crystal & space group & functional & remark & highest Γ-point phonon frequency [cm-1] \\
\hline
elpasolite Cs$_2$NaLuF$_6$ & - & r²SCAN & without LO-TO splitting & 479 \\
CsHfIO$_6$ & P312, #149 & r2SCAN+rVV10 & without LO-TO splitting & 701 \\
RaC$_4$O$_4$ & I4$_1$/a, #88 & r²SCAN & without LO-TO splitting & 1814 \\
SnICl & Pmn2$_1$, #31 & r2SCAN+rVV10 & without LO-TO splitting & 241 \\
CaBe2P2 & P-3m1 & r2SCAN+rVV10 & without LO-TO splitting & 527 \\
YBr$_4$O(ClO$_2$) & Pc, #7 & r2SCAN+rVV10 & without LO-TO splitting & 792 \\
K$_2$TiO$_3$ & Cmcm, #63 & HSE06 & without LO-TO splitting & 836 \\
SnO & Pca2$_1$, #29 & r2SCAN+rVV10 & without LO-TO splitting & 534 \\
BiMg2VO6 & Cmcm & r²SCAN & without LO-TO splitting & 953 \\
LiLuO2 & I41/amd & r²SCAN & without LO-TO splitting & 665 \\
LaSeF & P6$_3$/mmc, #194 & r²SCAN & without LO-TO splitting & 300 \\
Li$_3$AlF$_6$ & C2, #5 & PBEsol & without LO-TO splitting & 613 \\